Simulation summary

| compound | system | method | remark | result |
|---|---|---|---|---|
| SiGe:Al (F-43m, N_Al = 7.3×10²⁰ cm⁻³, 3.12% of Ge sites) | neutral dopants arranged periodically in an ordered alloy, fixed undoped r2SCAN cell, without spin-orbit interaction | TASK on r²SCAN geometries | not checked against measurements | conduction valley offset ΔE_L from the band edge (undoped host) 0.541 eV; change from undoped to doped in the band-edge-referenced energy of the L conduction valley 0.028 eV |
| GaAs:Ge (F-43m, N_Ge = 6.9×10²⁰ cm⁻³, 3.12% of As sites) | neutral dopants arranged periodically, fixed undoped r2SCAN cell, without spin-orbit interaction | LAK on r²SCAN geometries | not checked against measurements | conduction valley offset ΔE_L from the band edge (undoped host) 0.269 eV; change from undoped to doped in the band-edge-referenced energy of the L conduction valley -0.006 eV |
| SiGe:P (F-43m, N_P = 7.3×10²⁰ cm⁻³, 3.12% of Ge sites) | neutral dopants arranged periodically in an ordered alloy, fixed undoped r2SCAN cell, without spin-orbit interaction | TASK on r²SCAN geometries | not checked against measurements | conduction valley offset ΔE_L from the band edge (undoped host) 0.541 eV; change from undoped to doped in the band-edge-referenced energy of the L conduction valley 0.010 eV |
| GaAs:Te (F-43m, N_Te = 6.9×10²⁰ cm⁻³, 3.12% of As sites) | neutral dopants arranged periodically, fixed undoped r2SCAN cell, without spin-orbit interaction | TASK on r²SCAN geometries | not checked against measurements | conduction valley offset ΔE_L from the band edge (undoped host) 0.337 eV; change from undoped to doped in the band-edge-referenced energy of the L conduction valley -0.014 eV |
| SiGe (F-43m) with In on 3.7% of the Ge sites (8.7×10²⁰ cm⁻³) | ordered alloy, periodic array of neutral dopants, at the undoped r2SCAN lattice, no spin-orbit coupling | TASK on r²SCAN geometries | not checked against measurements | conduction valley offset ΔE_L from the band edge (undoped host) 0.541 eV; change from undoped to doped in the band-edge-referenced energy of the L conduction valley -0.001 eV |
| SiGe:C (F-43m, N_C = 2.2×10²⁰ cm⁻³, 0.926% of Ge sites) | neutral dopants arranged periodically in an ordered alloy, fixed undoped r2SCAN cell, without spin-orbit interaction | TASK on r²SCAN geometries | not checked against measurements | conduction valley offset ΔE_L from the band edge (undoped host) 0.541 eV |
| SiGe:Sn (F-43m, N_Sn = 8.7×10²⁰ cm⁻³, 3.7% of Si sites) | neutral dopants arranged periodically in an ordered alloy, fixed undoped r2SCAN cell, without spin-orbit interaction | r2SCAN | not checked against measurements | conduction valley offset ΔE_L from the band edge (undoped host) 0.421 eV; change from undoped to doped in the band-edge-referenced energy of the L conduction valley 0.011 eV |
| SiGe (F-43m) with Al on 0.926% of the Si sites (2.2×10²⁰ cm⁻³) | ordered alloy, periodic array of neutral dopants, at the undoped r2SCAN lattice, no spin-orbit coupling | r2SCAN | not checked against measurements | conduction valley offset ΔE_L from the band edge (undoped host) 0.421 eV; change from undoped to doped in the band-edge-referenced energy of the L conduction valley 0.004 eV |
| F-43m GaAs with [Be_Ga] = 1.4×10²¹ cm⁻³ (6.25% of Ga sites) | neutral dopants arranged periodically, fixed undoped r2SCAN cell, without spin-orbit interaction | LAK on r²SCAN geometries | not checked against measurements | conduction valley offset ΔE_L from the band edge (undoped host) 0.276 eV; change from undoped to doped in the band-edge-referenced energy of the L conduction valley -0.035 eV |
| F-43m SiGe with [Pb_Ge] = 1.5×10²¹ cm⁻³ (6.25% of Ge sites) | neutral dopants arranged periodically in an ordered alloy, fixed undoped r2SCAN cell, without spin-orbit interaction | LAK on r²SCAN geometries | not checked against measurements | conduction valley offset ΔE_L from the band edge (undoped host) 0.450 eV; change from undoped to doped in the band-edge-referenced energy of the L conduction valley 0.021 eV |
| GaAs (F-43m) with Mg on 3.12% of the Ga sites (6.9×10²⁰ cm⁻³) | periodic array of neutral dopants, at the undoped r2SCAN lattice, no spin-orbit coupling | r2SCAN | not checked against measurements | conduction valley offset ΔE_L from the band edge (undoped host) 0.409 eV; change from undoped to doped in the band-edge-referenced energy of the L conduction valley 0.003 eV |
| GaAs:Te (F-43m, N_Te = 3.4×10²⁰ cm⁻³, 1.56% of As sites) | neutral dopants arranged periodically, fixed undoped r2SCAN cell, without spin-orbit interaction | r2SCAN | not checked against measurements | conduction valley offset ΔE_L from the band edge (undoped host) 0.410 eV; change from undoped to doped in the band-edge-referenced energy of the L conduction valley -0.012 eV |